First-principles data

Q: What does LDA (VWN) give for SrLi2GeSe4 [I-42m]?
A: The calculated E_gap is 1.20 eV.

Q: What does DFT-PBEsol give for GaNi2Fe [P4/mmm] (pressurized to 7.5 GPa)?
A: The V/N is 10.9 Å³ per atom.

Q: What does optPBE-vdW give for ordered Mg0.75Zn0.125Cd0.125Rh [Cmmm] (keeping the Mg6Pt8ZnCd lattice)?
A: The density of states N(E) averaged over approximately EF ± 0.4 eV is 0.930 states/eV per atom.

Q: What does AM05 give for orthorhombic tridymite (SiO2) [C2221] (remark: doubtful)?
A: The hole conductivity effective mass (directional harmonic mean) is 2.205 m_0.

Q: What does HSEsol give for Ni4Nb2TaHfSi8 [I4mm] (ferromagnetically ordered)?
A: The total magnetic moment per atom is 0.18 μB per atom.

Q: What does DFT-HSE06 give for CdSrS2O8 [R-3]?
A: The calculated Eg^dir is 6.675 eV.

Q: What does M11-L give for ordered MgTe0.25Se0.25S2.5 [P-1] (pressurized to 1 GPa)?
A: The density of states N(E) averaged over approximately EF ± 0.4 eV is 0.262 states/eV per atom.

Task: estimate the DFT-PBEsol result for HfY2O5 [Cmcm] (+2.4% equibiaxial strain in (001)).
Answer: electron band mass 0.53 m_0